First-principles data

With r²SCAN, we obtain for YB6 (yttrium hexaboride) in Pm-3m a density of 3.73 g/cm³, an energy above competing phases of 15 meV/atom and a states at Fermi level of 0.11 per eV per atom. In experiments on it, the density is 3.71 g/cm³ (nominal MB6, borothermal reduction, pycnometry).
With r²SCAN, we obtain for iridium hafnium silicide (Ir2HfSi) in Cmcm a density of 16.03 g/cm³, an energy above competing phases of 23 meV/atom, a cohesive energy of 7.32 eV/atom and a states at Fermi level of 0.57 per eV per atom.
With GGA-PBEsol, we obtain for ilmenite-type ZnGeO3 in R-3 a density of 6.24 g/cm³ and an energy above competing phases of 15 meV/atom.
Calculations on MoSn2 in P6222 with vdW-DF-cx yield a density of 9.01 g/cm³, an energy above competing phases of -19 meV/atom and a states at Fermi level of 0.44 per eV per atom.